Simulation summary

Q: What does TASK give for the oxygen vacancy with an added hydrogen atom near the interface of orthorhombic HfO2(100) deposited on amorphous SiO2 (0.3 Å into the orthorhombic HfO2 from interface 1) (remark: one site in one model; a metastable level in HSE06; the passivant doesn't stay bonded at the defect; includes a wider rearrangement of the stack; its depth differs with its charge; the same calculation in HSE06 missed its lab check)?
A: The position of the 0/-1 level above the valence-band top of orthorhombic HfO2 is 2.63 eV.

Task: estimate the DFT (r2SCAN) result for H interstitial near the o-HfO2(100)/a-Al2O3 interface (0.2 Å into the amorphous Al2O3 from interface 1, bonded to 1 O at charge +1, bonded to 2 Al at charge -1) (remark: one site in one model; a metastable level in HSE06; the H stays a proton, with its electrons on the stack's own atoms; its depth differs with its charge; the same calculation in HSE06 missed its lab check).
Answer: position of the 0/-1 level above the valence-band top of orthorhombic HfO2 1.75 eV